compound, case, functional, remark, result
adsorbate-free hexagonal-phase La2O3(0001), "ordered monolayer of the phosphonic acid C18H39O3P (R-PO(OH)2 → RPO3H* + H*, R = octadecyl, H* on a surface anion), Γ = 4.99 molecules nm⁻², 2/cell", optB88-vdW on rev-vdW-DF2 geometries, "not checked against measurements; protons moved, so the layer isn't quite the equation's product; includes a rearrangement of the surface", energy of reaction per attached molecule starting from the unfunctionalised substrate and the gas (negative if downhill) -4.35 eV
bare GaN(10-10), "ordered monolayer of the carboxylic acid C12H25NO2 (R-COOH → RCOO* + H*, R = 11-aminoundecyl, H* on a surface anion), 3.04 molecules per nm², 1 per cell", optB88-vdW on rev-vdW-DF2 geometries, not checked against measurements, energy of reaction per attached molecule starting from the unfunctionalised substrate and the gas (negative if downhill) -4.82 eV
bare monoclinic ZrO2(-111), "ordered monolayer of the carboxylic acid C8H8O2 (R-COOH → RCOO* + H*, R = benzyl, H* on a surface anion), 2.25 molecules per nm², 1 per cell", optB88-vdW on rev-vdW-DF2 geometries, not checked against measurements, energy of reaction per attached molecule starting from the unfunctionalised substrate and the gas (negative if downhill) -3.21 eV
bare (111)-oriented nickel surface, "ordered monolayer of the amine C18H39N (R-NH2 → RNH2*, R = octadecyl), Γ = 3.85 molecules nm⁻², 1/cell", r2SCAN+rVV10 on rev-vdW-DF2 geometries, not checked against measurements, energy of reaction per attached molecule starting from the unfunctionalised substrate and the gas (negative if downhill) -2.35 eV; surface work function prior to functionalisation 5.00 eV